half-Heusler NiTmSb | DFT-r2SCAN (remark: signs depend on the cell's orientation) | piezoelectric stress coefficient (e14): 0.31 C/m²
MgMoO4 (C2/c), electrons | r2SCAN with spin–orbit coupling | Seebeck coefficient at 300 K (doping 1e+18 per cm³): -622 μV/K | Seebeck coefficient at 300 K (doping 1e+19 per cm³): -425 μV/K | Seebeck coefficient at 300 K (doping 1e+20 per cm³): -232 μV/K | Seebeck coefficient at 300 K (doping 1e+21 per cm³): -77 μV/K
monoclinic CoGeS (#14) | HSE06 with spin–orbit coupling | undoped carriers of each sign (300 K): 3e+16 per cm³ | undoped carriers of each sign (600 K): 4.3e+18 per cm³ | undoped carriers of each sign (900 K): 3e+19 per cm³
monoclinic Ga2TeSe2 (#9) | r2SCAN and r2SCAN+rVV10 | largest Pockels coefficient: 5.19 pm/V | largest n3r: 103 pm/V | largest n3r over the permittivity along the field: 8.68 pm/V
hexagonal Hf2N2S (#194) | DFT-r2SCAN | highest phonon frequency: 722 cm-1 | highest longitudinal phonon frequency at gamma: 699 cm-1 | mean phonon frequency: 339 cm-1 | Debye temperature of the mean phonon frequency: 651 K | widest phonon gap: 102 cm-1 | zero point energy: 63.1 meV/atom
orthorhombic VGaO3 (#63) | r2SCAN+U | vibrational free energy (50 K): 74 meV/atom | vibrational free energy (100 K): 74 meV/atom | vibrational free energy (200 K): 67 meV/atom | vibrational free energy (298 K): 54 meV/atom | vibrational free energy (600 K): -19 meV/atom | vibrational free energy (1000 K): -172 meV/atom
MoOF3 (Cm), at 300 K | r2SCAN+U+rVV10 | lattice thermal conductivity: 4.5 W/(m K) | isotopically pure lattice thermal conductivity: 4.5 W/(m K) | lattice thermal conductivity in 100 nm grains: 3.8 W/(m K) | lattice thermal diffusivity: 1.7 mm²/s | isochoric heat capacity: 2.63 MJ/(m³ K) | heat capacity weighted anharmonic linewidth percent of frequency: 2.6
rhombohedral Ag2GeTeO6 (#146) | DFT-r2SCAN | refractive indices for light polarised (across c): 2.093 | refractive indices for light polarised (along c): 2.088
orthorhombic Cu4O9P2 (#62), temp. 300 K | DFT-r2SCAN | lattice thermal conductivity within one 100 nm grain (a): 1.6 W/(m K) | lattice thermal conductivity within one 100 nm grain (b): 1.1 W/(m K) | lattice thermal conductivity within one 100 nm grain (c): 0.77 W/(m K)
tetragonal CdRb2Cl2F2 (#139) | r2SCAN+rVV10 | isochoric specific heat at 298 K: 0.423 J/(g K)
orthorhombic TiCaN2 (#59) | HSE06 with spin–orbit coupling | undoped conductivity over relaxation time (a, 900 K): 0.00011 ×10¹⁸ per Ω m s | undoped conductivity over relaxation time (b, 900 K): 0.00010 ×10¹⁸ per Ω m s | undoped conductivity over relaxation time (c, 900 K): 9.4e-06 ×10¹⁸ per Ω m s
Cu2In2SiS6 (Cc) | DFT-r2SCAN | vibrational free energy (50 K): 39 meV/atom | vibrational free energy (100 K): 35 meV/atom | vibrational free energy (200 K): 16 meV/atom | vibrational free energy (298 K): -12 meV/atom | vibrational free energy (600 K): -140 meV/atom | vibrational free energy (1000 K): -368 meV/atom